Computed values

Within r2SCAN on r2SCAN+rVV10 geometries, a surface Hf atom (bonded to 6 O, and to Cl of the adsorbate; 1.6 Å below the adsorbate-free surface's top heavy atom; one of 2 alike) beside intact adsorbed HfCl4 on hydroxylated monoclinic HfO2(-111), with 2.3 terminal OH and 2.3 bridging OH per nm² (coverage 0.76 per nm²) (remark: partly dissociated, with a bond stretched by over 18%; at best metastable, as a reacted form is lower; a bond of the surface opens) is found to have a Bader charge of Hf (ground state) of 2.64 e, a Bader charge of Hf (with the core hole, counting its charge) of 2.77 e and a range of the initial-state Hf 4f7/2 shifts over the like atoms (highest less lowest) of 0.25 eV.